DFT results

- bare Ru(0001) versus amorphous SiO2 with 4.1 OH per nm², initial uptake of tricarbonyl(trimethylenemethane)ruthenium after the inhibitor iodoethane (100 Pa; a full layer wherever it stays), precursor at 10 Pa: transition-state theory on rev-vdW-DF2//r2SCAN+rVV10 (no better than guessing on published processes) (remark: this method missed its lab check on sticking probabilities; first steps on ideal surfaces, not a film's selectivity; one patch of a glass that a learned potential made; the limits are for a further step that takes 1 s or no time; the reference surface relaxed to a lower form; the slab has a lower form; this approach missed its lab check on selectivity; uptake on Ru(0001) is rough) lower estimate of log10 of the relative uptake rate, Ru(0001) vs. SiO₂, at T = 250 °C -4.1, lower estimate of log10 of the relative uptake rate, Ru(0001) vs. SiO₂, at T = 350 °C -3.4, upper estimate of log10 of the uptake rate on Ru(0001) relative to SiO₂ at 250 °C -1.7, upper estimate of log10 of the uptake rate on Ru(0001) relative to SiO₂ at 350 °C 0.7